DFT results

At the r²SCAN level, the (110) surface of TbPt4In in F-43m (ending in 2 Pt over TbPt2In) shows a vacuum work function of 4.42 eV.
According to r2SCAN+rVV10, an AgIn₃Sb₂Te₂(101) slab in #115 (top layer Sb, then In and Te) has a vacuum work function of 5.32 eV.
According to r²SCAN, the (100) surface of Sr3Ge2N2 in P21/m (ending in Ge over Sr) has a vacuum work function of 3.03 eV.
At the r²SCAN level, a CaPdP₂O₇(001) slab in #74 (top layer half a layer of Pd, then 2 O) shows a vacuum work function of 6.17 eV.
According to r²SCAN, the (110) surface of L12 MnNi3 in Pm-3m (ending in half a plane of Ni over MnNi) has a vacuum work function of 4.26 eV.
At the r²SCAN level, a Ca₄YS₅(110) slab in #139 (top layer Ca₄YS₅, then Ca₄YS₅) shows a vacuum work function of 2.08 eV.
According to r²SCAN, a MnSiON(001) slab in #29 (top layer half a layer of O, then Si) has a vacuum work function of 4.68 eV.
According to r²SCAN, a kagome Fe₃Sn₂(011̄2) slab (top layer Sn, then 2 Fe) has a vacuum work function of 4.33 eV.
At the r2SCAN+rVV10 level, a B1 thorium monoantimonide(110) slab (top layer ThSb, then ThSb) shows a vacuum work function of 3.37 eV.
At the r²SCAN level, a Tb₃Ru₂Ge₃(001) slab in #63 (top layer Tb, then Ru) shows a vacuum work function of 3.02 eV.
At the r²SCAN level, the (10-10) surface of Mn3Ir in P63/mmc (ending in 2 Mn over MnIr) shows a vacuum work function of 4.28 eV.
At the r²SCAN level, the (001) surface of TiNb5Ir2 in P-4m2 (ending in Ti over Nb2Ir) shows a vacuum work function of 3.64 eV.
At the r²SCAN level, the (100) surface of CuAgZn2 in P4/mmm (ending in half a plane of Zn over CuAg) shows a vacuum work function of 4.28 eV.
At the r²SCAN level, a Fe₆CoSi(101) slab in #123 (top layer 2 Fe, then 2 Fe and CoSi) shows a vacuum work function of 3.73 eV.
According to r²SCAN, a Hf₃Cu₄Si₄(001) slab in #71 (top layer half a layer of Hf, then 2 Cu) has a vacuum work function of 4.11 eV.
According to r²SCAN, a B2 YRh(111) slab (top layer Y, then Rh) has a vacuum work function of 2.59 eV.
According to r²SCAN, the (001) surface of Y2SiSe in I41/amd (ending in Y2SiSe over Y2SiSe) has a vacuum work function of 3.82 eV.
At the r²SCAN level, a Sr₆ScRu₂O₁₂(001) slab in #12 (top layer O, then 2 O) shows a vacuum work function of 2.45 eV.
At the r²SCAN level, a δ-chromium(111) slab (top layer Cr, then 3 Cr) shows a vacuum work function of 4.06 eV. As measured, Cr (bcc, Im-3m) has a work function of 4.6 eV.
At the r²SCAN level, a CsCl-type HfPd(111) slab (top layer Hf, then Pd) shows a vacuum work function of 3.19 eV.
At the r²SCAN level, an ordered Ba₀.₅Sr₀.₅Mg(100) slab in #225 (top layer BaSr, then 2 Mg) shows a vacuum work function of 2.55 eV.
According to r²SCAN, a BaLaZn₂Ge₂(101̄1) slab in #164 (top layer La, then Zn) has a vacuum work function of 2.51 eV.
At the r²SCAN level, a δ′-niobium nitride(101̄1) slab (top layer half a layer of N, then Nb) shows a vacuum work function of 3.72 eV. Measurements on NbN (phase not stated) find a work function of 3.92 eV.
At the r²SCAN level, a Mg₁₃Co(001) slab in #12 (top layer half a layer of Mg, then Mg and 2 Mg) shows a vacuum work function of 3.54 eV.